3C-silicon carbide, Be incorporated on the C sublattice (Be(C)), neutral charge state, spin magnetic moment 2 μ_B by HSE06 (partly with r2SCAN force constants) + T-matrix (remark: not checked against measurements; leaves out scattering by the defect's spin or reorientation; from a small supercell, whose images affect the defect strongly) → resonant frequency of phonon–defect scattering 4.5 THz